Calculated properties

[EAM (force field)] Cu3Co7 [P3m1]: second-order elastic constant C44 = 53.79 GPa, Poisson's ratio (Voigt–Reuss–Hill average) = 0.327
[r2SCAN meta-GGA] AlMn4C2As [P-6m2] (remark: doubtful): second-order elastic constant C44 = 98.21 GPa, Poisson's ratio (Voigt–Reuss–Hill average) = 0.216, longitudinal sound velocity vl (polycrystalline) = 6.097 km s⁻¹, transverse elastic wave velocity in the polycrystal = 3.669 km s⁻¹, θD from the mean sound velocity = 536.9 K